r²SCAN gives KNaNbOF5 (Pna2_1) a mean K Bader volume of 19.4 Å3, a mean Na Bader volume of 8.1 Å3, a mean Nb Bader volume of 9.1 Å3, a mean O Bader volume of 19.6 Å3 and a mean F Bader volume of 16.4 Å3.

r²SCAN predicts that La3Rh3Zn (Cmcm) has a mean La Bader volume of 22.5 Å3, a mean Rh Bader volume of 24.4 Å3 and a mean Zn Bader volume of 16.9 Å3.

r²SCAN predicts that Y3CuAl5 (P-62m) has a mean Y Bader volume of 16.6 Å3, a mean Cu Bader volume of 22.8 Å3 and a mean Al Bader volume of 22.0 Å3.

r²SCAN predicts that YCoS3 (Pnma) has a mean Y Bader volume of 13.8 Å3, a mean Co Bader volume of 9.4 Å3 and a mean S Bader volume of 20.6 Å3.

r²SCAN predicts that Sc2IrZn (P4/mmm) has a mean Sc Bader volume of 10.6 Å3, a mean Ir Bader volume of 27.7 Å3 and a mean Zn Bader volume of 20.2 Å3.

r²SCAN gives ZrVB4 (P6/mmm) a mean Zr Bader volume of 11.6 Å3, a mean V Bader volume of 8.2 Å3 and a mean B Bader volume of 8.5 Å3.

r²SCAN predicts that AuIrSe4 (P2/m) has a mean Au Bader volume of 22.6 Å3, a mean Ir Bader volume of 17.6 Å3 and a mean Se Bader volume of 23.1 Å3.

r²SCAN predicts that BaCm2Si3O10 (P2_1/m) has a mean Ba Bader volume of 25.5 Å3, an average Bader volume of Cm of 17.6 Å3, a mean Si Bader volume of 2.8 Å3 and a mean O Bader volume of 15.9 Å3.

r²SCAN predicts that RuIr3Ga4 (I4/mmm) has a mean Ru Bader volume of 15.6 Å3, a mean Ir Bader volume of 18.1 Å3 and a mean Ga Bader volume of 9.9 Å3.

r2SCAN+rVV10 predicts that Cs3In2I7 (I4/mmm) has a mean Cs Bader volume of 42.8 Å3, a mean In Bader volume of 21.1 Å3 and a mean I Bader volume of 52.7 Å3.

r2SCAN+U+rVV10 predicts that Suzuki-type Na6MnBr8 has a mean Na Bader volume of 9.4 Å3, a mean Mn Bader volume of 12.5 Å3 and a mean Br Bader volume of 40.9 Å3.

r²SCAN gives Sc2CoIr3Si4 (P-4m2) a mean Sc Bader volume of 11.0 Å3, a mean Co Bader volume of 13.2 Å3, a mean Ir Bader volume of 25.6 Å3 and a mean Si Bader volume of 10.2 Å3.

r²SCAN gives CuMnCr4S8 (F-43m) a mean Cu Bader volume of 13.9 Å3, a mean Mn Bader volume of 13.3 Å3, a mean Cr Bader volume of 9.6 Å3 and a mean S Bader volume of 22.8 Å3.

r2SCAN+rVV10 gives C5H5NO2 (P2_12_12_1) a mean C Bader volume of 9.4 Å3, a mean H Bader volume of 4.6 Å3, a mean O Bader volume of 17.0 Å3 and a mean N Bader volume of 14.0 Å3.

r2SCAN+rVV10 gives GeBr4 (P21/c) a mean Ge Bader volume of 13.0 Å3 and a mean Br Bader volume of 38.5 Å3.

r²SCAN predicts that Y2NiAg (Amm2) has a mean Y Bader volume of 17.4 Å3, a mean Ni Bader volume of 26.1 Å3 and a mean Ag Bader volume of 28.6 Å3.